r2SCAN meta-GGA gives Zn₁₂As₇Te₂ in C2/m, #12 a crystal density of 5.66 g cm⁻³, an atomisation energy per atom of 2.27 eV per atom and a total density of states (TDOS) at EF of 0.17 per eV per atom.
r2SCAN meta-GGA predicts that BaPt₄Si₂ (barium platinum silicide) in P4/mmm, #123 has an atomic volume of 19.9 Å3/atom.
r2SCAN+rVV10 predicts that Ta11W5Sn in P4/nmm (no spin) has an E_form of -0.04 eV per atom.
r2SCAN+rVV10 gives SnGeF₄ in P2₁2₁2₁, #19 an E_form of -2.29 eV per atom.